HLE16 gives MgZn4Te2Se3 (P1, no. 1) a harmonic mean of the directional hole effective masses of 0.520 m₀.
DFT (PBEsol) gives TlYTe2 (R3m, no. 160) (remark: doubtful: the gap is so narrow that the bands may be inverted) a harmonic mean of the directional hole effective masses of 0.209 m₀.
AM05 gives ZnSiSb2 (Pna21, no. 33) a harmonic mean of the directional hole effective masses of 0.108 m₀.
DFT (PBEsol) predicts that Li2ZnSnS3Se (P1, no. 1) has a harmonic mean of the directional hole effective masses of 0.525 m₀, a Voigt–Reuss–Hill shear modulus of 17.37 GPa, a Hill-averaged Young's modulus of 45.54 GPa, a Voigt-Reuss-Hill Poisson ratio ν_VRH of 0.311 and a speed of sound (longitudinal, polycrystalline) of 4.214 km/s.
DFT (PBEsol) predicts that AgAlC4P2N2 (Cmm2, no. 35) (remark: doubtful) has a harmonic mean of the directional hole effective masses of 2.105 m₀.
r2SCAN meta-GGA gives lutetium pyrosilicate (Fd-3m, no. 227) a harmonic mean of the directional hole effective masses of 1.347 m₀.
DFT (PBEsol) gives Sc2InYN4 (C2/m, no. 12) a harmonic mean of the directional hole effective masses of 0.542 m₀, a Voigt–Reuss–Hill shear modulus of 122.4 GPa, a Hill-averaged Young's modulus of 302.2 GPa, a Voigt-Reuss-Hill Poisson ratio ν_VRH of 0.235 and a speed of sound (longitudinal, polycrystalline) of 7.743 km/s.
r²SCAN+D3(BJ)-ATM predicts that Ag2AlGaS4 (I-4, no. 82) has a harmonic mean of the directional hole effective masses of 0.756 m₀, a frequency of the highest optical mode at Γ in the computed cell of 440.6 cm^-1 and an energy relative to the composition-weighted average of AgGaS2 and AgAlS2 in their I-42d forms of 1.242 meV atom⁻¹.
DFT (PBEsol) gives Y4AlGaN6 (C2/m, no. 12) a harmonic mean of the directional hole effective masses of 0.478 m₀, a Voigt–Reuss–Hill shear modulus of 67.67 GPa, a Hill-averaged Young's modulus of 179.9 GPa, a frequency of the highest optical mode at Γ in the computed cell of 603.5 cm^-1, a Voigt-Reuss-Hill Poisson ratio ν_VRH of 0.329 and a speed of sound (longitudinal, polycrystalline) of 6.747 km/s.
rMGGAC predicts that Fr3TeS (P-6, no. 174) has a harmonic mean of the directional hole effective masses of 1.526 m₀.
r²SCAN+rVV10 predicts that Cd5SeTe4 (I-4, no. 82) has a harmonic mean of the directional hole effective masses of 0.210 m₀.
DFT (PBEsol) gives Mg2Pb3S3Se2 (R-3m, no. 166) a harmonic mean of the directional hole effective masses of 0.231 m₀.
LAK gives RbLaO2 (R-3m, no. 166) a harmonic mean of the directional hole effective masses of 1.265 m₀.
r2SCAN meta-GGA gives Cu2InGaO4 (P2/m, no. 10) (remark: doubtful) a harmonic mean of the directional hole effective masses of 1.188 m₀.
r2SCAN meta-GGA predicts that GaAl2NP2 (P3m1, no. 156) has a harmonic mean of the directional hole effective masses of 0.319 m₀.
TASK predicts that cadmium aluminate (P-42m, no. 111) (remark: doubtful) has a harmonic mean of the directional hole effective masses of 4.971 m₀.
r²SCAN+rVV10 predicts that CaFeOS (Cmc21, no. 36) (remark: doubtful) has a harmonic mean of the directional hole effective masses of 3.747 m₀.
DFT (PBEsol) gives Cd3ZnTe4 (R3m) a harmonic mean of the directional hole effective masses of 0.148 m₀, a Voigt–Reuss–Hill shear modulus of 15.64 GPa, a Hill-averaged Young's modulus of 41.82 GPa, an elastic constant C11 of 66.31 GPa and an elastic constant C12 of 31.46 GPa.
TASK gives RbKNa2MgZn3P4 (Cm, no. 8) (remark: doubtful) a harmonic mean of the directional hole effective masses of 0.605 m₀.
AM05 gives SrYAgS2Se (Cmcm, no. 63) a harmonic mean of the directional hole effective masses of 0.537 m₀.
DFT (PBEsol) predicts that Ca2PbS3 (P-3m1) has a harmonic mean of the directional hole effective masses of 0.380 m₀, a Voigt–Reuss–Hill shear modulus of 37.16 GPa, a Hill-averaged Young's modulus of 92.63 GPa, an elastic constant C11 of 104.6 GPa and an elastic constant C12 of 31.59 GPa.
SCAN+rVV10 gives CdSn2ZnO4 (Pm, no. 6) a harmonic mean of the directional hole effective masses of 0.599 m₀.
TPSS predicts that MgZn4O5 (R-3m, no. 166) (remark: doubtful) has a harmonic mean of the directional hole effective masses of 1.060 m₀.
WC gives Sr2Cu3AgTe4 (C222, no. 21) a harmonic mean of the directional hole effective masses of 0.459 m₀.